dissociation of adsorbed CHNH into adsorbed HCN and H on Mo(110); harmonic transition-state theory on optB88-vdW//rev-vdW-DF2 (remark: the same calculation in rev-vdW-DF2 missed its lab check on barriers); log10 of the forward rate constant in s⁻¹ at 200 °C 3.3; log10 of the forward rate constant in s⁻¹ at 300 °C 5.0; log10 of the forward rate constant in s⁻¹ at 400 °C 6.3; base-10 logarithm of the per-site reverse rate constant in s⁻¹ at 300 °C and unit coverages -1.9
dissociation of adsorbed CH<sub>3</sub>C(CH<sub>2</sub>)CH<sub>3</sub> into adsorbed CH<sub>3</sub>C(CH<sub>2</sub>)CH<sub>2</sub> and H on Ru(10-11); harmonic transition-state theory on rev-vdW-DF2 (remark: this method missed its lab check on barriers); log10 of the forward rate constant in s⁻¹ at 200 °C 11.6; log10 of the forward rate constant in s⁻¹ at 300 °C 11.8; log10 of the forward rate constant in s⁻¹ at 400 °C 11.9; base-10 logarithm of the per-site reverse rate constant in s⁻¹ at 300 °C and unit coverages 5.2; log10 of the reactive sticking coefficient at 300 °C 0.0